Computed values

crystal & space group & system & method & remark & result \\
\hline
tetragonal BiFeO$_3$ & - & - & the RPA on the spins' coupling (on r2SCAN+U's orbitals) & - & E$_{AFM}$ − E$_{FM}$ (RPA) -133 meV per magnetic atom; RPA superexchange coupling across one anion -33.2 meV \\
monoclinic RbLiFe$_2$Si$_4$O$_{12}$ & C2, no. 5 & - & the RPA on the spins' coupling (on r2SCAN+U's orbitals) & - & E$_{AFM}$ − E$_{FM}$ (RPA) -10 meV per magnetic atom \\
RbCoCrF6 & C2/m & - & the RPA on the spins' coupling (on r2SCAN+U's orbitals) & - & E$_{AFM}$ − E$_{FM}$ (RPA) -6 meV per magnetic atom; RPA superexchange coupling across one anion -1.5 meV \\
orthorhombic MnSeO$_4$ & Cmcm, no. 63 & - & the RPA on the spins' coupling (on r2SCAN+U's orbitals) & - & E$_{AFM}$ − E$_{FM}$ (RPA) -6 meV per magnetic atom \\
olivine Mn$_2$GeO$_4$ & - & - & the RPA on the spins' coupling (on r2SCAN+U's orbitals) & - & E$_{AFM}$ − E$_{FM}$ (RPA) -19 meV per magnetic atom \\
orthorhombic BaCr$_2$O$_4$ & Pmmn, no. 59 & - & the RPA on the spins' coupling (on r2SCAN+U's orbitals) & - & E$_{AFM}$ − E$_{FM}$ (RPA) -24 meV per magnetic atom \\
trigonal LiCdFeF$_6$ & P$\bar{3}$1c, no. 163 & - & the RPA on the spins' coupling (on r2SCAN+U's orbitals) & too small to rank the orders & E$_{AFM}$ − E$_{FM}$ (RPA) 0.0 meV per magnetic atom \\
sarcopside-type Ni$_3$(PO$_4$)$_2$ & P2$_1$/c, no. 14 & - & the RPA on the spins' coupling (on r2SCAN+U's orbitals) & too small to rank the orders & E$_{AFM}$ − E$_{FM}$ (RPA) -3 meV per magnetic atom \\
MnC6O2N6H8 & C2/m & - & the RPA on the spins' coupling (on r2SCAN+U's orbitals) & too small to rank the orders & E$_{AFM}$ − E$_{FM}$ (RPA) 0.0 meV per magnetic atom \\
triclinic NaCa$_3$Fe$_3$AlSi$_8$O$_{24}$ & P1, no. 1 & - & the RPA on the spins' coupling (on r2SCAN+U's orbitals) & too small to rank the orders & E$_{AFM}$ − E$_{FM}$ (RPA) 0.0 meV per magnetic atom \\
double perovskite NiMnIn$_2$O$_6$ & - & - & the RPA on the spins' coupling (on r2SCAN+U's orbitals) & too small to rank the orders & E$_{AFM}$ − E$_{FM}$ (RPA) 2 meV per magnetic atom \\
Bi2FeGaO6 & P1 & - & the RPA on the spins' coupling (on r2SCAN+U's orbitals) & - & E$_{AFM}$ − E$_{FM}$ (RPA) -70 meV per magnetic atom; RPA superexchange coupling across one anion -34.9 meV \\
murdochite-type Ni6MnO8 & Fm-3m & - & the RPA on the spins' coupling (on r2SCAN+U's orbitals) & - & E$_{AFM}$ − E$_{FM}$ (RPA) -95 meV per magnetic atom \\
rhombohedral NH$_4$Fe(SO$_4$)$_2$ & R3, no. 146 & - & the RPA on the spins' coupling (on r2SCAN+U's orbitals) & too small to rank the orders & E$_{AFM}$ − E$_{FM}$ (RPA) -2 meV per magnetic atom \\
mcbirneyite (Cu$_3$V$_2$O$_8$) & - & - & the RPA on the spins' coupling (on r2SCAN+U's orbitals) & too small to rank the orders & E$_{AFM}$ − E$_{FM}$ (RPA) -4 meV per magnetic atom \\
tetragonal Mg$_2$MnF$_6$ & P4$_2$/mnm, no. 136 & - & the RPA on the spins' coupling (on r2SCAN+U's orbitals) & too small to rank the orders & E$_{AFM}$ − E$_{FM}$ (RPA) 0.0 meV per magnetic atom \\
trigonal Ba$_2$MnF$_6$ & P$\bar{3}$m1, no. 164 & - & the RPA on the spins' coupling (on r2SCAN+U's orbitals) & too small to rank the orders & E$_{AFM}$ − E$_{FM}$ (RPA) 0.0 meV per magnetic atom \\
orthorhombic NaCaMnO$_4$ & Cmcm, no. 63 & - & the RPA on the spins' coupling (on r2SCAN+U's orbitals) & - & E$_{AFM}$ − E$_{FM}$ (RPA) -6 meV per magnetic atom \\
triclinic PbCuF$_6$ & P$\bar{1}$, no. 2 & - & the RPA on the spins' coupling (on r2SCAN+U's orbitals) & too small to rank the orders & E$_{AFM}$ − E$_{FM}$ (RPA) 0.0 meV per magnetic atom \\
monoclinic Na$_2$ReBr$_6$ & P2$_1$/c, no. 14 & - & the RPA on the spins' coupling (on r2SCAN+U's orbitals) & - & E$_{AFM}$ − E$_{FM}$ (RPA) -7 meV per magnetic atom \\
monoclinic Rb$_2$Mn(HPO$_4$)(H$_2$PO$_4$)F$_2$ & P2$_1$, no. 4 & - & the RPA on the spins' coupling (on r2SCAN+U's orbitals) & too small to rank the orders & E$_{AFM}$ − E$_{FM}$ (RPA) 0.0 meV per magnetic atom \\
MnFeNb4O12 & P21212 & - & the RPA on the spins' coupling (on r2SCAN+U's orbitals) & too small to rank the orders & E$_{AFM}$ − E$_{FM}$ (RPA) -2 meV per magnetic atom \\
LuWO4 & P2/c & - & the RPA on the spins' coupling (on r2SCAN+U's orbitals) & - & E$_{AFM}$ − E$_{FM}$ (RPA) -6 meV per magnetic atom \\
serrabrancaite (MnPO$_4$·H$_2$O) & - & - & the RPA on the spins' coupling (on r2SCAN+U's orbitals) & - & E$_{AFM}$ − E$_{FM}$ (RPA) -14 meV per magnetic atom; RPA superexchange coupling across one anion -7.0 meV \\
triclinic Ra$_2$Cu$_2$VF$_{12}$ & P$\bar{1}$, no. 2 & - & the RPA on the spins' coupling (on r2SCAN+U's orbitals) & too small to rank the orders & E$_{AFM}$ − E$_{FM}$ (RPA) -3 meV per magnetic atom \\
triclinic RuC$_4$O$_4$F$_6$ & P$\bar{1}$, no. 2 & - & the RPA on the spins' coupling (on r2SCAN+U's orbitals) & too small to rank the orders & E$_{AFM}$ − E$_{FM}$ (RPA) 0.0 meV per magnetic atom \\
SrBiFeTiO6 & R3 & - & the RPA on the spins' coupling (on r2SCAN+U's orbitals) & - & E$_{AFM}$ − E$_{FM}$ (RPA) -10 meV per magnetic atom \\
Mn3Si2Se6 & P-31c & - & the RPA on the spins' coupling (on r2SCAN+U's orbitals) & - & E$_{AFM}$ − E$_{FM}$ (RPA) -26 meV per magnetic atom \\
BaCoTeO6 & P312 & - & the RPA on the spins' coupling (on r2SCAN+U's orbitals) & too small to rank the orders & E$_{AFM}$ − E$_{FM}$ (RPA) 2 meV per magnetic atom \\
cubic RbUO$_3$ & Pm$\bar{3}$m, no. 221 & u: 2.0 & the RPA on the spins' coupling (on r2SCAN+U's orbitals) & - & E$_{AFM}$ − E$_{FM}$ (RPA) 5 meV per magnetic atom; RPA superexchange coupling across one anion 0.900 meV \\